Computed values

Within mBJ, MgGaAlSe2STe (space group P1) (remark: doubtful) is found to have a CBM effective mass of 0.33 m₀.
La4YAl3O12 (space group P-1) was studied in r²SCAN (remark: doubtful), where its CBM effective mass equals 2.04 m₀.
Within r2SCAN+D3(BJ), an ultrathin sheet of silver tricyanomethanide (AgC4N3) (space group Ima2) (2 layers) is found to have a CBM effective mass of 1.69 m₀.
CsK4H5 (space group C2/m) was studied in r²SCAN, where its CBM effective mass equals 0.60 m₀.
Within r²SCAN, Ba6Mo3WO18 (space group R3) is found to have a CBM effective mass of 3.72 m₀.
NaHCl2 (space group Pnnm) was studied in GGA-PBEsol, where its CBM effective mass equals 0.42 m₀.
An ultrathin sheet of Hf3TiS5Se3 (space group Cm) (1 layer) was studied in DFT-LDA, where its CBM effective mass equals 0.54 m₀.
Within r2SCAN+D3(BJ)-ATM, Sr2InGa3O8 (space group R-3m) is found to have a CBM effective mass of 0.30 m₀.